Simulation summary

| crystal | symmetry | system | measured | functional | remark | result |
|---|---|---|---|---|---|---|
| rhombohedral GaZrS2 | R-3m | - | - | r2SCAN+rVV10 | - | V/N 20.1 A^3/atom |
| rhombohedral Cs2Ni3Sn5 | R-3m | - | - | DFT-PBE | - | density ρ 4.79 g/cc; energy relative to the most stable decomposition products 57 meV/atom; atomization energy per atom 3.38 eV per atom; D(E_F) 0.64 per eV per atom |
| perovskite barium stannate | - | - | density = 7.24 g/cm³ (cubic, 298 K) | DFT-r2SCAN | - | density ρ 7.16 g/cc; energy relative to the most stable decomposition products -36 meV/atom; atomization energy per atom 5.23 eV per atom |
| rhombohedral Li2Ca3Rh7 | R-3m | (0001) surface, alternate slab termination | - | DFT-r2SCAN | - | surface energy σ 1.18 J/m2 |
| ZnSbF7 | Imma | - | - | r2SCAN+rVV10 | - | density ρ 4.01 g/cc; energy relative to the most stable decomposition products 17 meV/atom; atomization energy per atom 3.72 eV per atom |
| H–Si–O–Si–H dimers | - | - | - | DFT-PBE | - | strain and steric energy 0.18 eV per dimer |
| monoclinic Mg2Au3PaO6 | C2/m | - | - | DD-r2SCANH with spin-orbit coupling | - | energy by which the lowest direct gap exceeds the band gap with the DD-r2SCANH functional 0.00 eV |
| rhombohedral NiHf2Te2 | R3m | - | - | r2SCAN+rVV10 | - | V/N 24.7 A^3/atom |
| Sr–O pair in Al5Ga31N36 | - | - | - | HSE06 level and multiphonon plus radiative capture, with detailed balance | - | T_peak (DLTS) 303 K |
| GaSe grown in a hydrogen ambient (10^−2.5 bar, 900 °C, anion share 0.9) with Cd at a doping level of 10^17 cm⁻³ | - | - | - | VASP (PBEsol with hybrid band edges) | - | log10 of the free hole concentration p in cm⁻³ 15.64; base-10 logarithm of the compensating charge per cubic centimeter 16.83; solute supersaturation Δμ -0.442 eV |
| orthorhombic NaGaCl2 | Cmcm | - | - | r2SCAN+rVV10 | - | density ρ 2.97 g/cc; energy relative to the most stable decomposition products 121 meV/atom; atomization energy per atom 3.14 eV per atom |
| SiC: 4H-SiC with 3 C and 1 H added, and 1 Si removed, in charge state +1, structure 8e99a0 | - | - | - | Our DFT code (PBEsol) | - | E − E_start -10.14 eV |
| SmCuGa3 | I4mm | - | - | DFT-r2SCAN | - | enthalpy of formation -0.58 eV per atom |
| NaLuO2 | P63mc | - | - | DFT-r2SCAN | - | magnetization M 0.00 Bohr magnetons per atom |
| BaLa3Ga6 | Amm2 | - | - | DFT-r2SCAN | - | V/N 27.2 A^3/atom |
| tetragonal CaNd8S9F8 | P4/nmm | - | - | DFT-r2SCAN | 4f moments left out | magnetization M 0.00 Bohr magnetons per atom |
| MoS2: monolayer MoS2 with 1 Mo and 3 Si added, structure 6b93c5 | - | - | - | DFT-r2SCAN | - | E − E_start -1.62 eV |
| Y3CNF2 | R-3m | - | - | DFT-r2SCAN | - | enthalpy of formation -2.45 eV per atom |
| tetragonal PtSi39 | I-4 | NM calculation | - | DFT-r2SCAN | - | theoretical E_g 0.23 eV |
| monoclinic Na2Zn2O3 | P21/c | - | - | DFT-HSE06 | - | theoretical E_g 2.72 eV |
| trigonal LiIrSe2 | P-3m1 | face: (0 0 1) | - | r2SCAN+rVV10 | - | weighted surface energy of the Wulff shape 0.86 J/m2; proportion of the equilibrium particle surface occupied by the dominant facet type 38 %; equilibrium morphology flatness 1.72; elongation ratio of the Wulff shape 1; degree of sphericity of the equilibrium crystal habit 0.88; formation energy of a 5 nm nanoparticle -0.615 eV per atom |
| tetragonal GdB2C2 | P4/mbm | (001) surface | - | DFT-r2SCAN | - | r2SCAN activation energy for H2 dissociation from the gas phase 0.18 eV; r2SCAN H2* dissociation barrier 0.33 eV; DFT-r2SCAN transition-state energy for bond cleavage in H2 0.18 eV; r²SCAN adsorption energy E_ads of molecularly adsorbed H2 -0.15 eV; energy of dissociatively adsorbed H2 with adjacent fragments, using the r²SCAN functional -0.35 eV |
| LiGaSnO4 | P4122 | - | - | r2SCAN+rVV10 | - | effective hole mass m_h* along the direction of largest mass 5.01 m_0; energy separation between the highest and second-highest valence bands at the VBM k-point 0.18 eV; smallest vertical gap to the next band up among states near the conduction band edge 2.23 eV; minimum energy spacing between the highest and second-highest valence bands near the band edge 0.00 eV; splitting between the spin-up and spin-down conduction band minima 0.00 eV; energy separation between the VBM and the opposite-spin valence band edge 0.00 eV |
| rhombohedral HfGe2N4 | R-3m | NM calculation | - | r2SCAN+rVV10 | - | V/N 11.9 A^3/atom |
| AcNiGe3 | I4mm | - | - | DFT (LDA) | - | density ρ 8.94 g/cc; D(E_F) 0.23 per eV per atom |
| tetragonal YCr4Al8 | I4/mmm | - | - | DFT-r2SCAN | - | maximum atomic magnetic moment μ_max 2.89 μ_B; saturation magnetization 0.00 T; unsigned degree of spin polarisation at E_F 0.0 %; E(lowest non-FM order) − E(FM) -408 meV per magnetic atom |
| LiBiS2 | I41/amd | - | - | r2SCAN+rVV10 | - | enthalpy of formation -0.86 eV per atom |
| LaBr2F | P63/mmc | - | - | r2SCAN+D3 | - | V/N 27.0 A^3/atom |
| rhombohedral LaGaO3 | R-3c | interstitial H | - | DFT-r2SCAN | - | ΔV_rel(H_i) 41.2 Å³; difference in total cell magnetic moment (with minus without one interstitial H atom) 1 μ_B |
| hexagonal AlB4O6N | P63mc | - | - | DFT-r2SCAN | - | density ρ 3.31 g/cc; energy relative to the most stable decomposition products -48 meV/atom; atomization energy per atom 6.76 eV per atom |
| rhombohedral Ca2AlNbO6 | R-3 | - | - | DFT-r2SCAN | - | enthalpy of formation -3.29 eV per atom |
| orthorhombic LaRu2C2 | Fddd | (111) surface | - | RPBE | - | C adsorption energy (RPBE) 1.96 eV; O adsorption energy (RPBE) -0.72 eV; RPBE adsorption energy difference E_ads(C) − E_ads(O) 2.68 eV |